Calculated properties

Within DFT-PBEsol, a neutral boron monovacancy in Y$_3$Fe$_2$B$_2$N$_3$ (space group I4/mmm) (relative to the pure elements, supercell of 50 atoms) is found to have a ΔE$_f$ of 3.20 eV.
Within DFT-r2SCAN, a neutral Nb vacancy (site 1 of 3) in Hf2TaNb3N6 (space group P3m1) (48-atom cell, from the pure elements) is found to have a ΔE$_f$ of 2.78 eV.
A neutral tellurium monovacancy (site 2 of 2) in Mn$_2$TiCrTe$_6$ (space group R3) (relative to the pure elements, supercell of 30 atoms) was studied in DFT-r2SCAN, where its ΔE$_f$ equals 1.46 eV.
A neutral oxygen monovacancy (site 1 of 2) in YGe$_2$TaO$_8$ (space group I$\bar{4}$) (relative to the pure elements, supercell of 24 atoms) was studied in mBEEF (remark: doubtful: it includes the strain energy of another functional's geometry), where its ΔE$_f$ equals 3.89 eV.
A neutral tantalum monovacancy (next to 6 Mo and 8 Ta) in Ta$_3$Mo$_2$ (space group R$\bar{3}$m) (35-atom cell, Ta-rich growth conditions) was studied in DFT-r2SCAN, where its ΔE$_f$ equals 5.17 eV.
A neutral palladium monovacancy in Mg$_5$PdZn$_2$ (space group Fmmm) (relative to the pure elements, supercell of 32 atoms) was studied in DFT (LDA), where its ΔE$_f$ equals 2.04 eV.
A neutral nickel monovacancy in MgHfNi$_4$ (space group F$\bar{4}$3m) (relative to the pure elements, supercell of 24 atoms) was studied in DFT-PBEsol, where its ΔE$_f$ equals 2.08 eV.
Within DFT-PBEsol, a neutral tin monovacancy (site 2 of 3) in In$_2$Sn$_3$S$_7$ (space group P2$_1$/m) (relative to the pure elements, supercell of 48 atoms) is found to have a ΔE$_f$ of 1.65 eV.
Within DFT (LDA), a neutral fluorine interstitial defect in Ge$_8$S$_3$SeTe$_4$ (space group P1) (relative to the pure elements, supercell of 32 atoms) (remark: doubtful: it includes the strain energy of another functional's geometry) is found to have a ΔE$_f$ of -2.59 eV.
A neutral scandium monovacancy in Sc$_2$Pt$_9$Zn (space group P4/mmm) (relative to the pure elements, supercell of 24 atoms) was studied in DFT-r2SCAN, where its ΔE$_f$ equals 5.64 eV.
Within DFT-PBEsol, a neutral oxygen monovacancy (next to 6 Mg) in Mg$_2$ZnO$_3$ (space group P$\bar{3}$m1) (relative to the pure elements, supercell of 24 atoms) is found to have a ΔE$_f$ of 6.82 eV.
Within DFT (LDA), a neutral sulfur monovacancy (site 1 of 4) in ordered Cd$_{0.25}$Zn$_{0.75}$S (space group Cm) (relative to the pure elements, supercell of 32 atoms) is found to have a ΔE$_f$ of 3.57 eV.
Within BEEF-vdW, a neutral Sn-on-Ge antisite (site 3 of 3) in SnGe3S2Se2 (space group R3m) (32-atom cell, from the pure elements) (remark: doubtful: it includes the strain energy of another functional's geometry) is found to have a ΔE$_f$ of -0.01 eV.
Neutral interstitial yttrium in Y$_3$Zn$_2$Si$_4$ (space group C2/m) (relative to the pure elements, supercell of 27 atoms) was studied in DFT-HSE06 (remark: doubtful: it includes the strain energy of another functional's geometry), where its ΔE$_f$ equals 4.54 eV.
Within DFT-HSE06, a neutral tellurium monovacancy (next to 1 Mg and 3 Zn) in MgZn$_4$S$_3$Te$_2$ (space group Cm) (relative to the pure elements, supercell of 30 atoms) (remark: doubtful: it includes the strain energy of another functional's geometry) is found to have a ΔE$_f$ of 2.74 eV.
Within PET-OMAD-S (machine-learned potential), a neutral scandium monovacancy in LaScPd$_6$ (space group P4/mmm) (relative to the pure elements, supercell of 32 atoms) is found to have a ΔE$_f$ of 5.11 eV.
Within PET-OMAD-S (machine-learned potential), a neutral Se vacancy in Y6C3Se2 (space group C2/m) (33-atom cell, from the pure elements) is found to have a ΔE$_f$ of 4.30 eV.
A neutral Cu vacancy in RuCuAl3 (space group I4mm) (25-atom cell, from the pure elements) was studied in DFT-r2SCAN, where its ΔE$_f$ equals 0.75 eV.
Within mBEEF, a neutral hafnium monovacancy (next to 4 Cu and 9 Hf) in Hf$_4$RhCu (space group P4/mmm) (relative to the pure elements, supercell of 24 atoms) (remark: doubtful: it includes the strain energy of another functional's geometry) is found to have a ΔE$_f$ of 3.54 eV.
Within PET-OMAD-S (machine-learned potential), a neutral zirconium monovacancy (site 2 of 2) in Zr$_3$In (space group I4/mmm) (36-atom cell, Zr-rich growth conditions) is found to have a ΔE$_f$ of 2.09 eV.
A neutral rhodium-on-titanium antisite in Ti$_2$Rh$_9$Zn (space group P4/mmm) (relative to the pure elements, supercell of 48 atoms) was studied in optPBE-vdW (remark: doubtful: it includes the strain energy of another functional's geometry), where its ΔE$_f$ equals 2.48 eV.
Within optB88-vdW, a neutral oxygen interstitial defect in Na$_2$AgSbCl$_6$ (space group R3) (relative to the pure elements, supercell of 40 atoms) (remark: doubtful: it includes the strain energy of another functional's geometry) is found to have a ΔE$_f$ of 0.49 eV.
Within r²SCAN+D4, a neutral rubidium monovacancy in Rb$_2$MgCdF$_6$ (space group Fm$\bar{3}$m) (relative to the pure elements, supercell of 30 atoms) (remark: doubtful: it includes the strain energy of another functional's geometry) is found to have a ΔE$_f$ of 7.27 eV.
A neutral rubidium monovacancy in Rb$_2$NaNbOF$_5$ (space group I4mm) (relative to the pure elements, supercell of 30 atoms) was studied in WC (remark: doubtful: it includes the strain energy of another functional's geometry), where its ΔE$_f$ equals 1.22 eV.
Within DFT (LDA), a neutral selenium-on-indium antisite (next to 1 Se and 5 Te) in In$_4$Ga$_3$Te$_6$Se (space group P$\bar{1}$) (relative to the pure elements, supercell of 28 atoms) (remark: doubtful: it includes the strain energy of another functional's geometry) is found to have a ΔE$_f$ of 0.96 eV.
A neutral copper-on-hafnium antisite in Cu$_2$HfSe$_3$ (space group P2$_1$/m) (relative to the pure elements, supercell of 24 atoms) was studied in HSE06+D3(BJ) (remark: doubtful: it includes the strain energy of another functional's geometry), where its ΔE$_f$ equals 5.52 eV.
Within DFT-PBEsol, a neutral cobalt monovacancy (site 4 of 4) in Hf$_2$Co$_{12}$P$_7$ (space group P$\bar{6}$) (relative to the pure elements, supercell of 42 atoms) is found to have a ΔE$_f$ of 0.67 eV.
Within DFT (LDA), a neutral antimony monovacancy in ordered GaP$_{0.75}$Sb$_{0.25}$ (space group I$\bar{4}$2m) (relative to the pure elements, supercell of 32 atoms) (remark: doubtful: it includes the strain energy of another functional's geometry) is found to have a ΔE$_f$ of 3.20 eV.
A neutral tantalum monovacancy in TaNb$_2$SiC$_4$ (space group P3m1) (relative to the pure elements, supercell of 32 atoms) was studied in LAK (remark: doubtful: it includes the strain energy of another functional's geometry), where its ΔE$_f$ equals 3.38 eV.
Within DFT-HSE06, a neutral phosphorus-on-arsenic antisite (site 1 of 2) in ordered GaP$_{0.75}$As$_{0.25}$ (space group R3m) (relative to the pure elements, supercell of 48 atoms) (remark: doubtful: it includes the strain energy of another functional's geometry) is found to have a ΔE$_f$ of -0.19 eV.
Within DFT-PBEsol, a neutral gallium monovacancy (site 3 of 4) in Ga$_4$Al$_3$P$_4$As$_3$ (space group Imm2) (relative to the pure elements, supercell of 28 atoms) is found to have a ΔE$_f$ of 3.77 eV.
A neutral palladium monovacancy in CaYRhPd (space group F$\bar{4}$3m) (relative to the pure elements, supercell of 32 atoms) was studied in DFT-HSE06 (remark: doubtful: it includes the strain energy of another functional's geometry), where its ΔE$_f$ equals 1.61 eV.